Computed values

With DFT (r2SCAN), we obtain for Ti2NbAl (space group Cmcm) a density ρ of 5.34 g/cm³, an energy relative to competing phases of -11 meV per atom, an atomisation energy per atom of 5.14 eV per atom and a density of states at the Fermi level of 0.71 per eV per atom. With DFT (r2SCAN), we obtain for the (100) facet of tetragonal W7Ti (space group P4/mmm) a surface energy γ of 3.38 J m-2.